Calculated properties

We ran B2GP-PLYP-D3(BJ)//ωB97X-D3(BJ) on the gas-phase DEA reaction ScFCl$_{2}$ + e⁻ → ScFCl⁻ + Cl (remark: not checked against measurements) and found that its thermochemical threshold at 0 K is 3.99 eV.
We ran ωB97M-V//ωB97X-D3(BJ) on the gas-phase dissociative ionization e⁻ + Ru(C4H6) → Ru + 1,3-C4H6⁺ + 2 e⁻ (ligand: butadiene) (remark: not checked against measurements; unsure, as CCSD(T) disagrees; an atom's spin-orbit lowering may be too small) and found that its thermochemical threshold at 0 K is 11.07 eV.
When the gas-phase dissociative ionization e⁻ + Al(OAc)2 → Al(OAc) + OAc⁺ (rearranged) + 2 e⁻ is calculated with B2GP-PLYP-D3(BJ)//ωB97X-D3(BJ) (remark: not checked against measurements), the thermochemical threshold at 0 K is 11.49 eV.
We ran CCSD(T)//ωB97X-D3(BJ) on the electron-induced loss of a singly charged hydrogen cation from gas-phase MoH(CO)₂ leaving neutral Mo(CO)₂ and 2 free electrons (remark: not checked against measurements; some of this molecule's thresholds have a large triples correction; a ground state's spin is unsure) and found that its thermochemical threshold at 0 K is 16.42 eV.
When the gas-phase dissociative ionization e⁻ + AlMeBr → AlBr⁺ + CH3 + 2 e⁻ is calculated with PBE0-D3(BJ)//ωB97X-D3(BJ) (remark: not checked against measurements), the thermochemical threshold at 0 K is 10.52 eV.
We ran CCSD(T)//ωB97X-D3(BJ) on the gas-phase dissociative ionization e⁻ + nPrSH → nPr⁺ (rearranged) + SH + 2 e⁻ (parent molecule: 1-propanethiol) (remark: not checked against measurements) and found that its thermochemical threshold at 0 K is 10.40 eV.
We ran ωB97M-V//ωB97X-D3(BJ) on the gas-phase dissociative electron attachment e⁻ + GeH2Me2 → GeHMe2 + H⁻ (remark: not checked against measurements) and found that its thermochemical threshold at 0 K is 2.83 eV.
When the gas-phase dissociative electron attachment e⁻ + Ni(C2Me2)(CO)2 → Ni(C2Me2)(CO)⁻ + CO (C2Me2: 2-butyne) is calculated with r2SCAN-D4//ωB97X-D3(BJ) (remark: not checked against measurements; the double hybrid and the other functionals disagree), the thermochemical threshold at 0 K is 1.22 eV.